{"compound": "CH3NH2* → CH3NH* + H* on the Si-terminated Mo5Si3(110) surface", "method": "r2SCAN+rVV10//rev-vdW-DF2", "remark": "not checked against measurements", "ΔE of reaction with adsorbates at infinite separation [eV]": -0.92}
{"compound": "RuAl(110) with 1.0 Br per nm² on its terrace", "system": "etch step *AlBr2 + *Br → AlBr3(g) (the Al is an adatom, and takes Br from the terrace), 1.00 nm² cell", "method": "rev-vdW-DF2//r2SCAN+rVV10", "remark": "not checked against measurements; its electronic state is in doubt; r2SCAN+rVV10's magnetism here may be an artefact; the initial surface has a lower form", "reaction energy with the separated products as the final state [eV]": 2.86, "energy change to the adsorbed product in its lowest-energy binding mode found [eV]": 0.05}
{"compound": "reaction Al(iPr-amd)(CH3)2* → Al(CH3)2* + iPr-amd* on Co(0001)", "system": "iPr-amd: N,N'-diisopropylacetamidinate", "method": "optB88-vdW//rev-vdW-DF2", "remark": "this method puts whole depositions too far uphill", "ΔE of reaction with adsorbates at infinite separation [eV]": 0.09}
{"compound": "glassy SnO2", "system": "reaction Sn-O + CH3OH → Sn-OCH3 + H-O of one molecule with one Sn-O bond, one scissile bond of 1.92 Å selected for a low-lying transition state, with 6 O around the target Sn and 2 Sn around the leaving O, whose other bond is at 140° to it", "method": "r2SCAN on r2SCAN+rVV10 geometries", "remark": "the same calculation in r2SCAN+rVV10 missed its lab check on reaction energies; a learned potential made the glass; other bonds change too; the search is unsure in glasses with a metal; the attacked bond doesn't fully break", "overall reaction energy from the free gas molecule and guest-free glass to the product (negative if downhill) [eV]": 1.10}
{"compound": "reaction SiH3CH3* → CH3* + SiH3* on Ru/Si-terminated CsCl-type RuSi(110) precovered with 8.2 CH3 per nm²", "system": "in-plane cell area 0.97 nm²", "method": "r2SCAN+rVV10//rev-vdW-DF2", "remark": "not checked against measurements; the surface itself rearranges; the layer rearranges into a higher form than its reference, and a lower one may exist", "ΔE of reaction with adsorbates at infinite separation [eV]": 1.11}
{"compound": "reaction ZrBr4* → ZrBr3* + Br* on Al-terminated D023-ZrAl3(110)", "method": "optB88-vdW//rev-vdW-DF2", "remark": "this method puts whole depositions too far uphill", "ΔE of reaction with adsorbates at infinite separation [eV]": 0.33}
{"compound": "the reaction C2H4* + O* → CH2CH* + OH* on Ir(100)", "method": "optB88-vdW//rev-vdW-DF2", "remark": "not checked against measurements", "ΔE of reaction with adsorbates at infinite separation [eV]": -0.28}
{"compound": "(100) facet of LiF", "system": "ligand transfer F* + Ga(CH3)3 → CH3* + GaF(CH3)2, which hands CH3 to a top Li atom (originally bonded to 5 F), surface area of 1.18 nm² per cell", "method": "HSE06-D3(BJ)//r2SCAN+rVV10", "remark": "not checked against measurements; the ligand ends on another atom", "ΔE_rxn (separated reactants → separated products) [eV]": 2.18}
{"compound": "dissociation step *CHOH → *CH + *OH on the (100) facet of HfN terminated by both Hf and N", "method": "optB88-vdW//rev-vdW-DF2", "remark": "not checked against measurements", "ΔE of reaction with adsorbates at infinite separation [eV]": -1.50}
{"compound": "reaction C2H6* → 2 CH3* on Mo/Si-terminated tetragonal MoSi2(110)", "method": "optB88-vdW//rev-vdW-DF2", "remark": "not checked against measurements", "ΔE of reaction with adsorbates at infinite separation [eV]": 0.50}
{"compound": "SiClI3(ads) → SiClI2(ads) + I(ads) on HfSi(210) (Si termination, b < c < a setting)", "method": "RPBE//rev-vdW-DF2", "remark": "not checked against measurements; an adsorbate has partly split; a pose with a barely broken bond is lower", "ΔE of reaction with adsorbates at infinite separation [eV]": -1.18}
{"compound": "hydroxylated α-Al2O3(1-102), with 4.1 terminal OH and 4.1 bridging OH per nm²", "system": "etch step *Al + *OH + HI(g) → *Al-I + H2O(g) (HI turning OH into H2O), 1.22 nm² cell", "method": "rev-vdW-DF2//r2SCAN+rVV10", "remark": "not checked against measurements", "ΔE (separated reactants → separated products) [eV]": 0.04, "ΔE_rxn (separated reactants → separated products, best site found) [eV]": -0.23, "final-state energy relative to the separated reactants (products still adsorbed) [eV]": -1.29}
{"compound": "OH-terminated SiO2(101) (α-cristobalite, single silanols, 4.9 OH nm⁻²)", "system": "etch step (*NH)SiF(CH3)2 + HCl(g) → *NH2 + SiClF(CH3)2(g) (HCl breaking the last Si-N back bond), simulation cell of 1.63 nm²", "method": "HSE06-D3(BJ)//r2SCAN+rVV10", "remark": "not checked against measurements", "ΔE (separated reactants → separated products) [eV]": -0.02, "final-state energy relative to the separated reactants (products still adsorbed) [eV]": -0.54, "desorption energy of the gas-phase product [eV]": 0.52}
{"compound": "non-crystalline Si3N4 with surface concentrations [NH2] = 4.3 nm⁻² and [NH] = 4.3 nm⁻²", "system": "etch step (*N)2(*NH)SiF + HF(g) → (*N)(*NH)SiF2 + *NH (HF breaking the Si-N back bond (to *N)), attack on the 1.78 Å bond of the Si with pre-reaction bonds to F (1.61 Å) and N (1.70, 1.78, 1.82 Å), in a cell of 1.16 nm²", "method": "HSE06-D3(BJ)//r2SCAN+rVV10", "remark": "not checked against measurements; one patch of a glass that a learned potential made; one site of one small amorphous model; the surface is metastable, as it has a lower form", "reaction energy from separated reactants to product at the most favorable site found [eV]": -2.11}
{"compound": "bare hexagonal La2O3(0001)", "system": "etch step *La + *OH + HF(g) → *La-F + H2O(g) (HF turning OH into H2O; once the site has reacted with 1 HF), simulation cell of 1.20 nm²", "method": "rev-vdW-DF2//r2SCAN+rVV10", "remark": "not checked against measurements; other bonds change too", "ΔE_rxn (separated reactants → separated products, best site found) [eV]": -0.77}
{"compound": "(100)-oriented Si0.5Ge0.5 with a 2×1 surface whose dimer atoms each carry one H", "system": "etch step (*Si)Si(OH)3 + H2O(g) → *SiH + Si(OH)4(g) (H2O breaking the last Si-Si back bond; once the site has reacted with 2 H2O), initial-state bond distances at the Si site: 1.63, 1.64 and 1.64 Å to O, 2.35 Å to another Si, with the 2.35 Å bond breaking, surface cell of 1.22 nm²", "method": "r2SCAN+rVV10", "remark": "not checked against measurements; may include the relief of strain in an etched pit; one random arrangement of the alloy", "ΔE (separated reactants → separated products) [eV]": -1.04, "final-state energy relative to the separated reactants (products still adsorbed) [eV]": -1.52, "desorption energy of the gas-phase product [eV]": 0.48}
{"compound": "the reaction SiH4* → SiH3* + H* on Mo(321) precovered with 5.4 Si per nm²", "system": "1.11 nm² cell", "method": "r2SCAN+rVV10//rev-vdW-DF2", "remark": "not checked against measurements; an adsorbed state may be short-lived; it may split as it lands", "ΔE of reaction with adsorbates at infinite separation [eV]": -1.09}
{"compound": "otherwise clean Ge(001)-2×1", "system": "reaction Br* + H* → HBr(g) (recombinative desorption) at facing atoms of two dimer rows (Ge-Br and Ge-H), 2.56 nm² cell", "method": "HSE06-D3(BJ)//r2SCAN+rVV10", "remark": "not checked against measurements", "energy change of reaction, final state = separated products [eV]": 1.79}
{"compound": "glassy GeS2", "system": "reaction S-S + H2O → S-OH + H-S of one molecule with one S-S bond, at one 2.05 Å bond picked for a low product, with the attacked S bonded to 2 S, and the leaving S to 1 S and 1 Ge at an angle of 98° to the bond", "method": "r2SCAN+rVV10", "remark": "this method missed its lab check on reaction energies; a learned potential made the glass", "overall reaction energy from the free gas molecule and guest-free glass to the product (negative if downhill) [eV]": 0.56}
{"compound": "surface reaction HCN* → CH* + N* over η2-CuAl(001) (Al/Cu termination, b < c < a setting)", "method": "r2SCAN+rVV10//rev-vdW-DF2", "remark": "not checked against measurements", "ΔE of reaction with adsorbates at infinite separation [eV]": -0.35}
{"compound": "borophosphosilicate glass with three B and two P to 14 Si (modelled as Si28B6P4O75)", "system": "reaction Si-O + HCl → Si-Cl + H-O of one molecule with one Si-O bond, at one 1.61 Å bond picked as typical, with the attacked Si bonded to 4 O, and the leaving O to 2 Si at an angle of 147° to the bond", "method": "r2SCAN on r2SCAN+rVV10 geometries", "remark": "the same calculation in r2SCAN+rVV10 missed its lab check on reaction energies; the glass is a bond-switching model", "overall reaction energy from the free gas molecule and guest-free glass to the product (negative if downhill) [eV]": 1.49}
{"compound": "glassy SrTiO3", "system": "reaction Sr-O + HF → Sr-F + H-O of one molecule with one Sr-O bond, for one 2.66 Å bond chosen for a low-energy transition state, attacked Sr bonded to 7 O, leaving O bonded to 1 Ti and 3 Sr at 81°, 107° and 136° to that bond", "method": "r2SCAN on r2SCAN+rVV10 geometries", "remark": "the same calculation in r2SCAN+rVV10 missed its lab check on reaction energies; a learned potential made the glass; other bonds change too; the search is unsure in glasses with a metal; the molecule falls apart with no barrier; the attacked bond doesn't fully break", "overall reaction energy from the free gas molecule and guest-free glass to the product (negative if downhill) [eV]": -1.35}
{"compound": "the reaction cyclo[CH(O)CHCHCH2CHCH]* → cyclo[CH(O)CHCHCHCHCH]* + H* on Rh(100)", "method": "optB88-vdW//rev-vdW-DF2", "remark": "not checked against measurements", "ΔE of reaction with adsorbates at infinite separation [eV]": -0.34}
{"compound": "reaction W((CH3)3CN)2(N(CH3)2)2* → W((CH3)3CN)(N(CH3)2)2* + (CH3)3CN* on Si-terminated tetragonal WSi2(112)", "method": "rev-vdW-DF2", "remark": "this method puts whole depositions too far uphill", "ΔE of reaction with adsorbates at infinite separation [eV]": -1.20}